Simulation summary

| Compound | Symmetry | System | Method | Remark | Result |
|---|---|---|---|---|---|
| K2 Nb6 P3 S6 | Pmc21, no. 26 | - | DFT-r2SCAN | - | cell volume per atom 19.6 Å³ per atom |
| Ge1 Pt1 Zr1 | F-43m, no. 216 | pair: Ge Zr | PET-MAD, in a cluster expansion on structures that the potential relaxed and DFT didn't | or higher | order–disorder T_c (MLIP cluster expansion) 4000 K; temperature of complete disorder from a cluster expansion fitted to a machine-learned potential 4000 K |
| Nb2 S6 Ti1 | P-3m1, no. 164 | - | r²SCAN+rVV10 | - | total magnetic moment per atom 0.00 μB/atom |
| half-Heusler ZrIrSb | - | - | r²SCAN+rVV10 | - | density ρ 10.70 g/cm^3; decomposition energy (negative if stable) -329 meV per atom; crystal binding energy relative to isolated atoms 6.51 eV atom⁻¹ |